First-principles data

| compound | case | method | 298 K reaction enthalpy [eV] |
|---|---|---|---|
| reaction Ru(Me-amd)2(CO)2(g) + HCHO(g) → Ru(s) + 2 C2H2(g) + 4 HCN(g) + 3 CO(g) + 6 H2(g) | Me-amd: N,N'-dimethylacetamidinate | CCSD(T) with measured sublimation enthalpies | 10.61 |